Compound	Space group	Method	Electronic DOS in a window of about ±0.2 eV centered on the Fermi energy [states/eV per atom]
hexagonal AuCuIn2Ni2	P-6m2, no. 187	TM	0.514